Simulation summary

crystal  symmetry  system  method  remark  result
ZrTeS₄  C2/m, No. 12  -  r2SCAN+rVV10  -  nearest neighbours (Zr–S) 2.58 Å; nearest neighbours (Te–S) 2.63 Å
RbNbO₃ (rubidium niobate)  P4mm, No. 99  oxygen self-interstitial, at the allowed chemical potentials that minimize its formation energy  r2SCAN with HSE06 band edges  further charges may be stable  formation energy with Fermi level in mid gap 2.11 eV
C₁₄H₁₁CsO₄  C2/c, No. 15  -  r2SCAN+rVV10  -  exfoliation energy 12.9 meV/Å²; exfoliation energy 10 meV/atom; layer ionisation energy 5.64 eV; layer electron affinity 1.64 eV; layer thickness between outermost nuclei 13.91 Å
silicon-I  -  indium-copper pair (In_Si–Cuᵢ)  DFT (r2SCAN)  -  binding energy (positive if they attract) (In_Si(-1) + Cu_i(+1) → In_Si–Cu_i(0)) 0.53 eV
YWN3  C2/c  interstitial W  r2SCAN with HSE06 band edges  further charges may be stable  transition level above valence band (+2/+1) 1.87 eV; transition level below conduction band (+2/+1) 1.50 eV; transition level above valence band (+1/0) 2.24 eV; transition level below conduction band (+1/0) 1.13 eV
Hf₃O₃N₂  Cm, No. 8  nitrogen self-interstitial, at the allowed chemical potentials that minimize its formation energy  r2SCAN with HSE06 band edges  -  formation energy with Fermi level in mid gap 3.00 eV
double perovskite Sr₂MgReO₆ (101) surface  -  top layer half a layer of Mg, then O  DFT (r2SCAN)  -  tensile surface stress averaged over directions -1.4 N/m
wurtzite zinc sulphide (112̄0) surface  -  top layer ZnS, then ZnS  DFT (r2SCAN)  -  tensile surface stress averaged over directions 0.2 N/m
Si2ON2  Cmc21  S on N's site, in the growth that favours it most  r2SCAN with HSE06 band edges  -  formation energy with Fermi level at valence band top (charge +1) -0.65 eV; formation energy with Fermi level at valence band top (charge 0) 4.46 eV; formation energy with Fermi level at valence band top (charge -1) 8.64 eV; formation energy with Fermi level at valence band top (charge -2) 14.22 eV; formation energy with Fermi level at valence band top (charge -3) 19.95 eV
Co₀.₂₅Zn₀.₇₅Pt  P4/mmm, No. 123  disordered solid solution  DFT (r2SCAN)  -  energy of formation -0.5 eV/atom
Pd₈Al₂₁ (110) surface  I4₁/a, No. 88  top layer 2 Al (out of 3 Al), then Pd and, on the other side, top layer Al (out of 3 Al), then Al and Pd  DFT (r2SCAN)  -  mean surface energy 1.42 J/m²; mean tensile surface stress averaged over directions 1.4 N/m
Ru4Al3B2  P4/mmm  (210) surface, ending in half a plane of Ru2Al over B  DFT (r2SCAN)  -  surface energy 2.6 J/m2